Calculated properties

When the reaction O-Si(OEt)3* + H2O → O-Si(OH)(OEt)2* + EtOH (co-reactant's ligand exchange; following O-H* + Si(OEt)4 → O-Si(OEt)3* + EtOH; the grafted Si is bonded to one O of the surface) on a-SiO2 surface, OH coverage 4.1 nm⁻² (1.45 nm² cell) is calculated with ωB97M-V//r2SCAN+rVV10 (remark: r2SCAN+rVV10 missed its lab check on barriers; a higher saddle may lie on the way; a lower path may exist; one patch of a glass that a learned potential made), the activation energy from the adsorbed state is 1.23 eV, the transition-state energy relative to the separated reactants is 0.76 eV and the Eb,rev referenced to the adsorbed products is 0.75 eV.
We ran rev-vdW-DF2//r2SCAN+rVV10 on the reaction Si-H* + Ru(dmpd)2 → Si-Ru(dmpd)* + Hdmpd (with further changes of bonds; Ru(dmpd)2 = bis(2,4-dimethylpentadienyl)ruthenium) on Si(100)-(2×1), with one H on each dimer atom (1.18 nm² cell) (remark: r2SCAN+rVV10 missed its lab check on barriers; a lower path may exist; crowded by its periodic images; the saddle may be that of another motion) and found that its activation barrier from the adsorbed state is 1.25 eV and its transition-state energy relative to the separated reactants is 0.67 eV.